Calculated properties

fully strained (unrelaxed in-plane) epitaxial Co layer on Ni(110); r2SCAN+rVV10; biaxial misfit strain (positive if stretched) (against fcc (110) at the same volume per atom): -0.4 %
fully strained (unrelaxed in-plane) epitaxial Pt layer on Pd(100); r2SCAN+rVV10; biaxial misfit strain (positive if stretched) (against its own fcc (100)): -0.9 %
fully strained (unrelaxed in-plane) epitaxial Co layer on Ag(100); r2SCAN+rVV10; biaxial misfit strain (positive if stretched) (against bcc (100) at the same volume per atom): 4.4 %
pseudomorphic Al on Ta(100); r2SCAN+rVV10; biaxial misfit strain (positive if stretched) (against its own fcc (100)): 16.8 %; biaxial misfit strain (positive if stretched) (against bcc (100) at the same volume per atom): 4.0 %
pseudomorphic Cu on bare c-TaN(100); r2SCAN+rVV10; biaxial misfit strain (positive if stretched) (against its own fcc (100)): 23.2 %; biaxial misfit strain (positive if stretched) (against bcc (100) at the same volume per atom): 9.8 %
fully strained (unrelaxed in-plane) epitaxial Rh layer on Re(0001); r2SCAN+rVV10; biaxial misfit strain (positive if stretched) (against its own fcc (111)): 2.7 %
pseudomorphic Ag on Pd(110); r2SCAN+rVV10; biaxial misfit strain (positive if stretched) (against its own fcc (110)): -4.6 %
fully strained (unrelaxed in-plane) epitaxial Hf layer on Nb(100); r2SCAN+rVV10; biaxial misfit strain (positive if stretched) (against fcc (100) at the same volume per atom): 4.6 %
fully strained (unrelaxed in-plane) epitaxial Os layer on Zn(0001); r2SCAN+rVV10; biaxial misfit strain (positive if stretched) (against its own hcp (0001)): -5.0 %
pseudomorphic Ag on monolayer WSe2; r2SCAN+rVV10; biaxial misfit strain (positive if stretched) (against its own fcc (111)): 14.4 %
fully strained (unrelaxed in-plane) epitaxial Ni layer on Cu(111); r2SCAN+rVV10; biaxial misfit strain (positive if stretched) (against its own fcc (111)): 2.7 %
pseudomorphic Os/ML-WS2, where ML denotes a single layer of WS2; r2SCAN+rVV10; biaxial misfit strain (positive if stretched) (against its own hcp (0001)): 16.1 %
pseudomorphic Ru on Ta(100); r2SCAN+rVV10; biaxial misfit strain (positive if stretched) (against bcc (100) at the same volume per atom): 10.1 %
fully strained (unrelaxed in-plane) epitaxial Ru layer on Cu(111); r2SCAN+rVV10; biaxial misfit strain (positive if stretched) (against its own hcp (0001)): -6.6 %
fully strained (unrelaxed in-plane) epitaxial Pd layer on Cu(110); r2SCAN+rVV10; biaxial misfit strain (positive if stretched) (against its own fcc (110)): -8.5 %
fully strained (unrelaxed in-plane) epitaxial Fe layer on Ag(100); r2SCAN+rVV10; biaxial misfit strain (positive if stretched) (against its own bcc (100)): 1.0 %
fully strained (unrelaxed in-plane) epitaxial Au layer on Ag(100); r2SCAN+rVV10; biaxial misfit strain (positive if stretched) (against its own fcc (100)): -0.6 %
pseudomorphic Rh on Au(100); r2SCAN+rVV10; biaxial misfit strain (positive if stretched) (against its own fcc (100)): 8.2 %; biaxial misfit strain (positive if stretched) (against bcc (100) at the same volume per atom): -3.6 %
fully strained (unrelaxed in-plane) epitaxial Ru layer on Ag(100); r2SCAN+rVV10; biaxial misfit strain (positive if stretched) (against bcc (100) at the same volume per atom): -3.6 %